Calculated properties

the Ir₃Ni(100) surface in I4/mmm (3.7-Å-thick slab) was studied in optPBE-vdW, where its density of states within about 0.2 eV of the Fermi level equals 1.953 states/eV per atom.

Sn substituting for In (4-fold site) in tetragonal InTe in I4/mcm (1 in 16) was studied in r²SCAN+rVV10 (remark: doubtful: it includes the strain energy of another functional's geometry), where its substitution energy equals 1.03 eV.

A neutral Si vacancy (VSi) (site 8 of 8) in SnSi₈C in P1 (30 atoms per supercell, pure elements as reference) was studied in r²SCAN+rVV10, where its defect formation energy equals 3.78 eV.

Li₃Ba₂NbN₄ in C2/c was studied in HSE06 hybrid DFT, where its calculated band gap equals 3.45 eV.